Calculated properties

crystal & space group & case & method & remark & result \\
\hline
CrPd$_5$Te & P4/mmm, tetragonal & phosphorus dopant on a tellurium site, 1 in every 4 substituted & MGGAC & not the ground state & density of states N(E) averaged over approximately E$_F$ ± 0.4 eV 0.649 states/eV per atom; spin polarization near E$_F$ 56.80 %; total spin moment per cell 15.63 μ_B; largest local spin magnetic moment μ$_{spin}$ 3.711 μ_B \\
InAl$_2$GaAs$_2$Sb$_2$ & Cm, monoclinic & - & r²SCAN & - & longitudinal wave speed c$_L$ in a polycrystal 4.656 km/s; S-wave velocity of the polycrystalline material 2.647 km/s; Θ$_D$ (elastic) 291.0 K \\